r²SCAN (on a learned potential's structures, which DFT didn't relax again where its forces were small, with any size correction from that potential's own relaxations) gives PbNb2O6 (space group C2/c) (ion: Cu, by: interstitial, directions: 1) (remark: here with no correction for the supercell's size) a migration energy Em of Cu_i along the easiest route of 0.844 eV.
r²SCAN (on a learned potential's structures, which DFT didn't relax again where its forces were small, with any size correction from that potential's own relaxations) gives Mn3Co2O8 (space group Pmn21) a migration energy Em of Cu_i along the easiest route of 0.478 eV.
r²SCAN (on a learned potential's structures, which DFT didn't relax again where its forces were small, with any size correction from that potential's own relaxations) gives SrGeO3 (strontium metagermanate) (space group P-1) a migration energy Em of Cu_i along the easiest route of 0.684 eV.
r²SCAN (on a learned potential's structures, which DFT didn't relax again where its forces were small, with any size correction from that potential's own relaxations) gives Ga4Sb2O9 (space group Pbam) (ion: Cu, by: interstitial, directions: 1) a migration energy Em of Cu_i along the easiest route of 1.031 eV.
r²SCAN (on a learned potential's structures, which DFT didn't relax again where its forces were small, with any size correction from that potential's own relaxations) gives alpha-gallium sesquioxide (ion: Cu, by: interstitial, directions: 1) a migration energy Em of Cu_i along the easiest route of 1.264 eV.
r²SCAN (on a learned potential's structures, which DFT didn't relax again where its forces were small, with any size correction from that potential's own relaxations) gives high-temperature clinoenstatite (magnesium metasilicate) a migration energy Em of Cu_i along the easiest route of 0.271 eV.
r²SCAN (on a learned potential's structures, which DFT didn't relax again where its forces were small, with any size correction from that potential's own relaxations) predicts that fresnoite-type V3K2O8 (remark: here with no correction for the supercell's size) has a migration energy Em of Cu_i along the easiest route of 1.164 eV.
r²SCAN (on a learned potential's structures, which DFT didn't relax again where its forces were small, with any size correction from that potential's own relaxations) gives Sn2TiO6 (space group Cmmm) (ion: Cu, by: interstitial, directions: 1) a migration energy Em of Cu_i along the easiest route of 0.354 eV.